| Compound | Space group | Case | Functional | Remark | Calculated band gap [eV] | lab value |
|---|---|---|---|---|---|---|
| SnO2 | P6422 | - | GGA-PBE | - | 2.04 | SnO2 (tetragonal): band gap = 3.6 eV (bulk value) |
| LaYAl₂O₆ | Imm2 | - | GW (G₀W₀@PBE) | - | 6.07 | - |
| NbSe2 | R-3m | on the lattice of NbS2 | rVV10 | - | 0.00 | unstrained NbSe2 (P63/mmc): band gap = 0 eV (a metal, no gap) |
| Li4NiPdAs4 | C2/m | - | GGA-PBE | - | 0.00 | - |
| ordered In₀.₂₅Ga₀.₇₅Se | P3m1 | +1.5% [112̄0] uniaxial strain, lateral dimensions fixed | PBE0@PBE | - | 1.76 | - |
| KLiTe | P4/nmm | +3% biaxial strain in the (001) plane, other dimensions held | r2SCAN+D3(BJ) | - | 3.03 | - |
| BN | Fm-3m | - | GW (G₀W₀@PBE) | - | 1.47 | BN (hexagonal, P63/mmc): band gap = 5.97 eV (single crystal) |
| ordered Hg₀.₂₅Zn₀.₇₅Te | Amm2 | - | HSE06@PBE | - | 1.44 | - |
| ordered Si₀.₅Ge₀.₅ | Imm2 | - | HSE06@PBE | - | 1.09 | Si0.5Ge0.5 (alloy, amorphous): optical gap = 1.45 eV (film, hydrogenated a-Si,Ge:H, about 50 at.% Ge, glow discharge, Tauc plot) |
| ordered SnS₀.₆Se₁.₄ | P3m1 | +1.5% isotropic strain within the (0001) plane | r2SCAN+rVV10 | - | 0.96 | - |
| SbNbS₄ | P6̄m2 | (0001) plane strained biaxially by +2%, remaining dimensions unchanged | DFT-LDA | - | 0.00 | - |
| InGaAlN₃ | Cm | - | HSE06@PBE | - | 2.33 | - |
| octalithium stannate (Li₈SnO₆) | R3̄ | -1% isotropic strain within the (101̄0) plane | GGA-PBEsol | - | 4.15 | - |
| anatase titanium(IV) oxide | - | -1.2% [001] uniaxial strain | TPSS | - | 2.15 | unstrained TiO2 (anatase, I41/amd): band gap = 3.2 eV (bulk value) |
| Ba2SnTiO6 | P4/mmm | +3% biaxial strain in the (110) plane | GGA-PBEsol | - | 2.00 | - |
| PdAu6CoIn2 | P3m1 | - | GGA-PBE | not the ground state | 0.00 | - |